Simulation summary

| compound | case | functional | remark | result |
|---|---|---|---|---|
| hydroxylated m-HfO$_2$(-111) with 2.3 terminal and 2.3 bridging OH groups per nm² | band of the Hf-O stretch of OH bonded to Hf and Zr (one mode per cell) at the reacting site after the step O-H* + ZrCl4 → O-ZrCl3* + HCl, A$_{cell}$ = 1.3 nm² | rev-vdW-DF2 | the product may have lower forms | average length of the stretching bonds 2.157 Å |
| β-Si$_3$N$_4$(0001) functionalized with NH$_2$ at 6.0/nm² and NH at 6.0/nm² | band of the Si-N stretch of NH bonded to Hf and Si (mixed with the motion of the slab's own bonds; twist of NH2 bonded to Hf and Si; 2 modes per cell) at the reacting site before the step N-Hf(NH2)(NMe2)2* + NH3 → N-Hf(NH2)2(NMe2)* + HNMe2 (earlier: Hf(NMe2)4 binds at N-H and loses NMe2 as HNMe2, then NH3 replaces the grafted group's NMe2 with NH2, releasing HNMe2), A$_{cell}$ = 1.5 nm² | r²SCAN+rVV10 | - | average length of the stretching bonds 1.697 Å; longitudinal Cartesian force constant between the bonded atoms 21.9 eV/Å²; weight of the assigned motion in the band 35 % |
| α-cristobalite SiO2(101) with 4.9 single silanols per nm² | band of the Si-O stretch of OH bonded to Hf and Si (one mode per cell) at the reacting site before the step O-HfCl3* + glycol → O-HfCl2(OCH2CH2OH)* + HCl (earlier: HfCl4 binds at O-H and loses Cl as HCl), 1.6 nm² cell | PBEsol | - | average length of the stretching bonds 1.685 Å |
| H/Si(100)-(2×1) at 1 ML coverage (one H on each dimerized Si) | band of the C-C stretch of CH3 bonded to C (mixed with the rock of CH3 bonded to C; skeletal bend at C bonded to three C and N; the highest in wavenumber of 3 such; 4 modes per cell) at the reacting site after the step Si-H* + Mo(NtBu)2(NMe2)2 → Si-Mo(NtBu)2(NMe2)* + HNMe2, A$_{cell}$ = 1.2 nm² | rev-vdW-DF2 | the product may have lower forms | average length of the stretching bonds 1.538 Å |
| amorphous InGaZnO$_4$ with 6.9 OH/nm² | band of the antisymmetric Si-O stretch of O bonded to C and Si (mixed with the O-C stretch of CH2 bonded to C and O; skeletal bend at Si bonded to four O; one mode per cell) at the reacting site after the step O-H* + Si(OEt)4 → O-Si(OEt)3* + EtOH, A$_{cell}$ = 1.2 nm² | r²SCAN+rVV10 | one small patch, and a learned potential made the glass; the product may have lower forms | average length of the stretching bonds 1.643 Å; longitudinal Cartesian force constant between the bonded atoms 23.0 eV/Å²; weight of the assigned motion in the band 41 % |
| bare Mo(110) | band of the C-H stretch of CH2 bonded to two Mo and O (the lower in wavenumber of 2 such; one mode per cell) at the reacting site after the step OMe* → H2C=O* + H* (earlier: OMe is adsorbed alone), 1.1 nm² cell | r²SCAN+rVV10 | the product may have lower forms | average length of the stretching bonds 1.145 Å; longitudinal Cartesian force constant between the bonded atoms 18.7 eV/Å² |
| hydroxylated α-Al2O3(0001), with 15.3 bridging OH per nm² | band of the symmetric Si-Cl stretch of Cl bonded to Si (mixed with the motion of the slab's own bonds; skeletal bend at Al bonded to six O; one mode per cell) at the reacting site after the step O-H* + Si(nPr)Cl3 → O-Si(nPr)Cl2* + HCl, 1.4 nm² cell | r²SCAN+rVV10 | the product may have lower forms | average length of the stretching bonds 2.103 Å; longitudinal Cartesian force constant between the bonded atoms 10.0 eV/Å² |
| clean Ir(111) | band of the antisymmetric Ir-N stretch of NH2 bonded to two Ir (2 modes per cell) at the reacting site after the step N2H4 → NH2* + NH2* (N2H4 dissociates at its N-N bond), A$_{cell}$ = 1.0 nm² | rev-vdW-DF2 | the product may have lower forms | average length of the stretching bonds 2.101 Å |
| clean Rh(111) | band of the C-H stretch of CH2 bonded to C and two Rh (the lower in wavenumber of 2 such; one mode per cell) at the reacting site before the step Et* + H* → C2H6 (earlier: C2H6 dissociates at a bond to H), A$_{cell}$ = 1.0 nm² | PBEsol | - | average length of the stretching bonds 1.187 Å |
| NH$_2$/H-terminated GaN(10-10) (one NH$_2$ on each surface Ga, one H on each surface N) | band of the N-H stretch of weakly hydrogen-bonded NH bonded to three Ga (one mode per cell) at the reacting site before the step N-H* + SiMe3(NMe2) → N-SiMe3* + HNMe2, A$_{cell}$ = 1.0 nm² | r²SCAN+rVV10 | - | average length of the stretching bonds 1.027 Å; longitudinal Cartesian force constant between the bonded atoms 37.2 eV/Å²; H-bond length d(H···N) 2.26 Å |
| clean Ru(0001) | band of the Mo-O stretch of O bonded to Mo and Ru (one mode per cell) at the reacting site after the step MoO2Cl* → MoO2* + Cl* (earlier: MoO2Cl2 dissociates at its bond to Cl), A$_{cell}$ = 1.0 nm² | r²SCAN+rVV10 | the product may have lower forms | average length of the stretching bonds 1.807 Å; longitudinal Cartesian force constant between the bonded atoms 26.1 eV/Å² |
| NH$_2$/H-terminated AlN(10-10) (one NH$_2$ on each surface Al, one H on each surface N) | band of the symmetric N-H stretch of NH2 bonded to Hf (2 modes per cell) at the reacting site after the step N-H* + N-Hf(NH2)3* → (N)2Hf(NH2)2* + NH3 (earlier: HfCl4 binds at N-H and loses Cl as HCl, then NH3 replaces the grafted group's Cl with NH2, releasing HCl (three times)), A$_{cell}$ = 0.9 nm² | rev-vdW-DF2 | the product may have lower forms | average length of the stretching bonds 1.023 Å |
| clean Si0.5Ge0.5(001)-2×1 | band of the symmetric B-H stretch of BH2 bonded to Si (one mode per cell) at the reacting site after the step BH3(g) → BH2* + H* (at the two atoms of one dimer (bare Si and bare Si)), 2.5 nm² cell | rev-vdW-DF2 | the product may have lower forms | average length of the stretching bonds 1.202 Å |
| zinc-blende ZnS(110) with 1 ML of H$_2$S (one per surface Zn), one-third dissociated into SH and H | band of the free S-H stretch of hydrogen-bonded SH2 bonded to Zn (mixed with the S-H stretch of SH bonded to Zn; one mode per cell), A$_{cell}$ = 1.2 nm² | r²SCAN+rVV10 | - | average length of the stretching bonds 1.346 Å; longitudinal Cartesian force constant between the bonded atoms 24.6 eV/Å²; weight of the assigned motion in the band 75 % |
| OH/H-terminated GaAs(110) (one OH on each surface Ga, one H on each surface As) | band of the O-H stretch of OH bonded to Ga (2 modes per cell) at the reacting site after the step O-H* + MoO2Cl2 → O-MoO2Cl* + HCl, A$_{cell}$ = 1.4 nm² | r²SCAN+rVV10 | the product may have lower forms | average length of the stretching bonds 0.964 Å; longitudinal Cartesian force constant between the bonded atoms 49.4 eV/Å² |
| clean W(110) | band of the C-C stretch of CH bonded to two C and W (mixed with the bend of CH bonded to two C and three W; the lower in wavenumber of 2 such; 2 modes per cell) at the reacting site after the step RuCp2 → Ru(C5H5)* + C5H5*, A$_{cell}$ = 1.1 nm² | PBEsol | the product may have lower forms | average length of the stretching bonds 1.479 Å |